DFT results

| Compound | Space group | System | Theory | Result |
|---|---|---|---|---|
| GaBNAs | P-6m2 | - | r2SCAN+D3(BJ) | crystallographic density D_x 4.019 g/cc; average nearest-neighbor distance 1.886 angstrom; unit cell dimension a 3.267 angstrom; c-axis lattice parameter 7.574 angstrom; ⟨d_NN⟩ (As site, 3-fold coordination) 1.886 angstrom |
| Ge1 N4 Si1 Sn1 | Pm | ε_[100] = -0.5%, uniaxial | PBE+D3(BJ) | calculated min. direct gap 1.811 eV |